Calculated properties

crystal; symmetry; system; functional; remark; result
Ba₃In₂O₆; I4/mmm; F incorporated on the O sublattice (next to 1 In), with 16.7% fluorine; DFT-PBEsol; doubtful; "net spin magnetization integrated over the cell 0.445 Bohr magnetons; maximum local spin moment 0.077 Bohr magnetons"
ordered In₀.₅Ga₀.₅S; P-6m2; Cd incorporated on the In sublattice, with 12.5% cadmium; DFT (LDA); doubtful; "net spin magnetization integrated over the cell 0.000 Bohr magnetons; maximum local spin moment 0.000 Bohr magnetons"
lithium chromate(V) (Li₃CrO₄); Pmn2₁; neutral Li vacancy defect (site 2 of 2), supercell of 32 atoms; DFT-r2SCAN; -; "net spin magnetization integrated over the cell 3 Bohr magnetons; maximum local spin moment 0.794 Bohr magnetons"
Na₆AuCuO₄; Cmmm; neutral Cu vacancy defect, supercell of 48 atoms; DFT-PBE; -; "net spin magnetization integrated over the cell 1 Bohr magnetons; maximum local spin moment 0.293 Bohr magnetons"
CdMnTi₂O₆; Pc; neutral Ti on the Cd site, supercell of 40 atoms; DFT-PBEsol; "not the ground state; doubtful: the moment doesn't fit the electron count, so bands are partly filled on this k-mesh"; "net spin magnetization integrated over the cell 20.99 Bohr magnetons; maximum local spin moment 3.992 Bohr magnetons"
SnGe₃Si₂N₈; Pm; neutral N vacancy defect (site 4 of 8), supercell of 28 atoms; LAK; doubtful; "net spin magnetization integrated over the cell 0.500 Bohr magnetons; maximum local spin moment 0.121 Bohr magnetons"
MgCdZn₄O₆; Cm; neutral Zn vacancy defect (site 1 of 4), supercell of 36 atoms; DFT-PBE; -; "net spin magnetization integrated over the cell 1.936 Bohr magnetons; maximum local spin moment 0.232 Bohr magnetons"
ordered In₀.₅Ga₀.₅As; P3m1; neutral In vacancy defect (site 1 of 3), supercell of 48 atoms; revPBE+D3(BJ); doubtful; net spin magnetization integrated over the cell 1.08 Bohr magnetons
TeSO6; R-3; Nb substituting for Te, 1 in 4; DFT-PBEsol; -; "net spin magnetization integrated over the cell 0.994 Bohr magnetons; maximum local spin moment 0.042 Bohr magnetons"
Si₅C₃; P-43m; neutral C self-interstitial, supercell of 32 atoms; r2SCAN+rVV10; -; "net spin magnetization integrated over the cell 2 Bohr magnetons; maximum local spin moment 0.375 Bohr magnetons"
Hf₂SnSiO₈; I-4m2; Bi incorporated on the Sn sublattice, 1/4 substitution; DFT-PBE; -; "net spin magnetization integrated over the cell 1 Bohr magnetons; maximum local spin moment 0.177 Bohr magnetons"
ordered Al₁.₅Ga₀.₅O₃; R3; Zn incorporated on the Ga sublattice, 1/4 substitution; DFT-PBEsol; -; "net spin magnetization integrated over the cell 1 Bohr magnetons; maximum local spin moment 0.119 Bohr magnetons"
orthorhombic iron diselenide; -; Ir incorporated on the Fe sublattice, 1/8 substitution; DFT-PBE; doubtful; "net spin magnetization integrated over the cell 0.990 Bohr magnetons; maximum local spin moment 0.208 Bohr magnetons"
WVS₄; P-6m2; Br incorporated on the S sublattice (next to 3 V), with 25% bromine; DFT (LDA); -; "net spin magnetization integrated over the cell 0.000 Bohr magnetons; maximum local spin moment 0.000 Bohr magnetons"
Ge3Si; P63mc; As substituting for Ge (next to 1 Ge and 3 Si), under -1.6% of biaxial strain in the (0001) plane, 1 in 24; DFT-PBEsol; doubtful; "net spin magnetization integrated over the cell 0.351 Bohr magnetons; maximum local spin moment 0.013 Bohr magnetons"
ordered AlP₀.₅As₀.₅; P-4m2; Ti incorporated on the Al sublattice (next to 4 P), 1/16 substitution; DFT-PBE; -; "net spin magnetization integrated over the cell 1 Bohr magnetons; maximum local spin moment 0.680 Bohr magnetons"
SnTi₂S₆; P-3m1; Bi incorporated on the S sublattice (site 1 of 3), with 16.7% bismuth; DFT (LDA); doubtful; "net spin magnetization integrated over the cell 0.167 Bohr magnetons; maximum local spin moment 0.141 Bohr magnetons"
SiGe2N4; P21/m; neutral Ge vacancy (site 2 of 2), 28-atom cell; DFT-PBEsol; -; net spin magnetization integrated over the cell 4 Bohr magnetons
α-BIBO; -; neutral interstitial F, supercell of 30 atoms; DFT-PBE; doubtful: the moment doesn't fit the electron count, so bands are partly filled on this k-mesh; "net spin magnetization integrated over the cell 0.556 Bohr magnetons; maximum local spin moment 0.177 Bohr magnetons"
MgSiO3; C2/m; N substituting for O (site 3 of 3), 1 in 18; DFT-PBEsol; -; net spin magnetization integrated over the cell 1 Bohr magnetons
K4HgP2; R-3m; Ba substituting for K (9-fold site), under +0.8% of biaxial strain in the (0001) plane, 25% Ba; DFT-PBEsol; doubtful: the moment doesn't fit the electron count, so bands are partly filled on this k-mesh; "net spin magnetization integrated over the cell 0.760 Bohr magnetons; maximum local spin moment 0.041 Bohr magnetons"
rock-salt strontium monosulfide; Fm-3m; neutral interstitial H, supercell of 32 atoms; DFT-PBE; -; "net spin magnetization integrated over the cell 1 Bohr magnetons; maximum local spin moment 0.146 Bohr magnetons"
magnesium aluminium hydride (MgAl₂H₈); -; Pb incorporated on the Al sublattice in a sheet, 1/8 substitution; DFT-HSE06; doubtful; net spin magnetization integrated over the cell 1 Bohr magnetons
Cd2HgS2Te; P3m1; P substituting for S (next to 3 Cd and 1 Hg), 1 in 8; DFT-r2SCAN; doubtful: the moment doesn't fit the electron count, so bands are partly filled on this k-mesh; "net spin magnetization integrated over the cell 0.554 Bohr magnetons; maximum local spin moment 0.082 Bohr magnetons"